{"formula": "ruthenium monohydride (RuH)", "sg": "#225", "xc": "DFT (PBEsol)", "formation enthalpy [eV atom⁻¹]": 0.03}
{"formula": "Sc4Nb4BiAs3", "sg": "#38", "xc": "r2SCAN meta-GGA", "formation enthalpy [eV atom⁻¹]": -0.82}
{"formula": "Ta2Pd3", "sg": "#139", "xc": "HSE06 hybrid DFT", "remark": "doubtful: it includes the strain energy of another functional's geometry", "formation enthalpy [eV atom⁻¹]": -0.39}
{"formula": "HfZr3Ti4Mn4Ru4", "sg": "#215", "xc": "DFT (PBEsol)", "formation enthalpy [eV atom⁻¹]": -0.41}
{"formula": "BaRh4Sn6", "sg": "#121", "xc": "DFT-LDA", "remark": "doubtful: it includes the strain energy of another functional's geometry", "formation enthalpy [eV atom⁻¹]": -0.60}
{"formula": "Sc6Au5Ag", "sg": "#65", "xc": "r2SCAN meta-GGA", "formation enthalpy [eV atom⁻¹]": -0.79}
{"formula": "YScAlIn3Te6", "sg": "C2", "xc": "LAK", "remark": "doubtful: it includes the strain energy of another functional's geometry", "formation enthalpy [eV atom⁻¹]": -0.73}
{"formula": "BaSn2O3", "sg": "#74", "xc": "LAK", "remark": "doubtful: it includes the strain energy of another functional's geometry", "formation enthalpy [eV atom⁻¹]": -2.03}
{"formula": "Sn2PtS3Se3", "sg": "P3m1", "xc": "PET-OMat-S (machine-learned potential)", "remark": "doubtful: it includes the strain energy of another functional's geometry", "formation enthalpy [eV atom⁻¹]": -0.34}
{"formula": "CoNi4Al5", "sg": "#12", "xc": "HSE06 hybrid DFT", "remark": "doubtful: it includes the strain energy of another functional's geometry", "formation enthalpy [eV atom⁻¹]": -0.64}
{"formula": "BaAl2S4", "sg": "P4/nbm", "xc": "rev-vdW-DF2", "remark": "doubtful: it includes the strain energy of another functional's geometry", "formation enthalpy [eV atom⁻¹]": -1.66}
{"formula": "LaNiCu2", "sg": "#160", "xc": "DFT (PBEsol)", "formation enthalpy [eV atom⁻¹]": -0.18}
{"formula": "FeMnCo2Ni8", "sg": "P-31m", "xc": "r2SCAN+rVV10", "formation enthalpy [eV atom⁻¹]": -0.04}
{"formula": "Nb3MoAl4", "sg": "I4mm", "xc": "HSE06 hybrid DFT", "formation enthalpy [eV atom⁻¹]": -0.23}
{"formula": "MgCr5TeSe7", "sg": "#160", "xc": "DFT (PBEsol)", "formation enthalpy [eV atom⁻¹]": -0.46}
{"formula": "Zr3Nb3Au2", "sg": "#155", "xc": "OFR2", "formation enthalpy [eV atom⁻¹]": -0.27}
{"formula": "Ni3Ag6InSb", "sg": "#8", "xc": "AM05", "remark": "doubtful: it includes the strain energy of another functional's geometry", "formation enthalpy [eV atom⁻¹]": 0.09}
{"formula": "MgLu2TiO6", "sg": "#14", "xc": "r2SCAN meta-GGA", "formation enthalpy [eV atom⁻¹]": -3.56}
{"formula": "CsZnI3", "sg": "#12", "xc": "DFT (PBEsol)", "formation enthalpy [eV atom⁻¹]": -1.18}
{"formula": "NiRhF6", "sg": "#149", "xc": "HSE06 hybrid DFT", "remark": "doubtful: it includes the strain energy of another functional's geometry", "formation enthalpy [eV atom⁻¹]": -1.92}
{"formula": "La2Pd6Al", "sg": "#166", "xc": "HSE06 hybrid DFT", "remark": "doubtful: it includes the strain energy of another functional's geometry", "formation enthalpy [eV atom⁻¹]": -1.06}
{"formula": "In2BP3", "sg": "#119", "xc": "HSE06 hybrid DFT", "remark": "doubtful: it includes the strain energy of another functional's geometry", "formation enthalpy [eV atom⁻¹]": 0.00}
{"formula": "Rb2TiBr2Cl4", "sg": "#139", "xc": "DFT-LDA", "formation enthalpy [eV atom⁻¹]": -1.97}
{"formula": "Sc5Al3", "sg": "#123", "xc": "HSE06 hybrid DFT", "remark": "doubtful: it includes the strain energy of another functional's geometry", "formation enthalpy [eV atom⁻¹]": -0.38}
{"formula": "ordered CuI0.75Cl0.25", "sg": "#215", "xc": "DFT-LDA", "formation enthalpy [eV atom⁻¹]": -0.32}
{"formula": "Nb2CP MAX phase", "xc": "MACE-MPA-0 (machine-learned potential)", "formation enthalpy [eV atom⁻¹]": -0.80}
{"formula": "CuGeNO", "sg": "Pmc21", "xc": "DFT (PBEsol)", "remark": "doubtful: two programs disagree under PBEsol", "formation enthalpy [eV atom⁻¹]": -0.56}
{"formula": "Ti8Si2C3N3", "sg": "P-3m1", "xc": "SCAN", "remark": "doubtful: it includes the strain energy of another functional's geometry", "formation enthalpy [eV atom⁻¹]": -1.33}
{"formula": "LaCu3P2", "sg": "#12", "xc": "HSE06 hybrid DFT", "remark": "doubtful: it includes the strain energy of another functional's geometry", "formation enthalpy [eV atom⁻¹]": -0.71}
{"formula": "PtV2Se6", "sg": "#12", "case": "2D slab, 1 ML", "xc": "PET-OMat-S (machine-learned potential)", "remark": "doubtful: it includes the strain energy of another functional's geometry", "formation enthalpy [eV atom⁻¹]": -0.56}
{"formula": "MgLaCu2Al", "sg": "#119", "xc": "DFT-LDA", "remark": "doubtful: it includes the strain energy of another functional's geometry", "formation enthalpy [eV atom⁻¹]": -0.21}
{"formula": "TaNi5", "sg": "C2/m", "xc": "PET-OMat-S (machine-learned potential)", "formation enthalpy [eV atom⁻¹]": -0.23}